Simulation summary

crystal & symmetry & system & method & remark & result \\
\hline
V$_{2}$AlN & P6$_{3}$/mmc, no. 194 & - & r2SCAN+D3(BJ) & - & ΔE$_{f}$ -0.91 eV per atom \\
CSnPb$_{2}$ & Pmn2$_{1}$, no. 31 & - & r2SCAN & - & computed electronic band gap 0.00 eV \\
MgCoNi$_{2}$C & P4/mmm, no. 123 & neutral magnesium-on-cobalt antisite, 30-atom cell, μ$_{i}$ = μ$_{i}$(pure element) & HSE06 & doubtful: it includes the strain energy of another functional's geometry & ΔE$_{f}$ 0.66 eV \\
KCrS2 & P-3m1 & (10-10) surface, 12.4 Å film & LDA & - & magnetic moment 0.75 μB/atom \\
LiLa$_{2}$FeO$_{6}$ & R-3, no. 148 & neutral iron-on-lanthanum antisite, 40 atoms per supercell & r2SCAN & not the ground state & net spin magnetic moment per cell 17 μB; highest spin magnetic moment among all atomic sites 4.032 μB \\
SrMgPd & Pnma, no. 62 & - & PBEsol & - & minimum optical phonon frequency ω$_{min}$ at the Γ point (imaginary modes negative) 62.90 cm⁻¹ \\
WMo$_{2}$SSe$_{5}$ & Cm, no. 8 & two-dimensional crystal, layer count 2 & r2SCAN+D3(BJ) & - & hole effective mass m$_{h}$* harmonically averaged over directions 1.267 m₀ \\
SnGe$_{5}$ (010) & P2$_{1}$/m, no. 11 & film thickness: 8.2 Å, termination: H & vdW-DF2 & - & ionization potential 4.83 eV \\
ZrNb2CN2 & P-3m1 & - & LDA & - & average DOS within approximately ±0.4 eV of the Fermi level 0.389 states/eV per atom \\
CoAgAl2 & P-3m1 & (11-20) surface, 8.5 Å film & GAM & - & electron work function 4.11 eV \\
Sc$_{2}$Pt$_{2}$Ga & Immm, no. 71 & silicon incorporated on the gallium sublattice, sublattice concentration 1/6 & vdW-DF3-opt2 & - & substitution energy E$_{sub}$ -0.02 eV \\
VCr$_{2}$Mn (110) & F-43m, no. 216 & 10.0 Å thick & r2SCAN & doubtful: the run may have ended in a false, metastable or unconverged electronic or spin state & electron work function 4.66 eV \\
Cs$_{4}$CdFeF$_{8}$ & Cmmm, no. 65 & - & SCAN & - & highest spin magnetic moment among all atomic sites 3.698 μB \\
Hf$_{2}$TlC MAX phase & - & tin incorporated on the thallium sublattice, sublattice concentration 1/8 & r2SCAN & - & substitution energy E$_{sub}$ -0.59 eV \\
BaP$_{3}$ & C2/m, no. 12 & antimony incorporated on the phosphorus sublattice (3-fold site), sublattice concentration 1/24 & optB86b-vdW & doubtful: it includes the strain energy of another functional's geometry & substitution energy E$_{sub}$ 0.76 eV \\
Ba$_{2}$LaAg$_{5}$S$_{6}$ & C2/m, no. 12 & tellurium incorporated on the sulfur sublattice (next to 5 Ag), sublattice concentration 1/12 & HSE06 & - & computed widest band gap in the vicinity of the Fermi level 2.076 eV; computed E$_{LUMO}$ − E$_{HOMO}$ 2.076 eV \\